First-principles data

We ran MS-PBEl on NaH₃ZnO₃ in P4₂bc, tetragonal and found that its theoretical energy gap is 3.7 eV.